First-principles data

PBEsol+SOC gives Al2Ni3Co2 (space group C2/m, No. 12) an electronic density of states near the Fermi level (within about 0.2 eV) of 0.914 states/eV per atom, a largest atomic spin magnetic moment of 1.278 Bohr magnetons and a magnitude of the largest atomic orbital magnetic moment of 0.068 Bohr magnetons.
DFT-HSE06 predicts that InAgNi2(10-10) (space group P-3m1, No. 164) (film thickness 10.2 Å) has a vacuum work function of 3.99 eV.
LDA+U gives MnKF3(001) (space group P21/m, No. 11) (film thickness 8.8 Å) (remark: not the ground state) a magnetic moment per atom of 1.00 μB per atom.
r2SCAN+rVV10 gives a neutral vacancy on the oxygen sublattice (site 1 of 4) in Ti2WNbO8 (space group Cmm2, No. 35) (24-atom supercell, elemental reference states) a defect formation energy of 6.12 eV.
PET-MAD-S 1.6 (machine-learned potential) predicts that AlCd2CuS4 (space group I-4, No. 82) has an atomic volume of 21.5 Å^3/atom.
DFT-PBEsol gives YHf11In16 (space group Cmmm) an electronic density of states near the Fermi level (within about 0.4 eV) of 0.653 states/eV per atom.
PET-MAD-S 1.6+D3(BJ) (machine-learned potential) predicts that In3SeF7 (space group P3m1, No. 156) has an atomic volume of 20.8 Å^3/atom.
PBE0 gives AlB2PAs2 (space group Imm2) a theoretical widest gap in the density of states around EF of 1.993 eV and a theoretical E_LUMO − E_HOMO of 1.993 eV.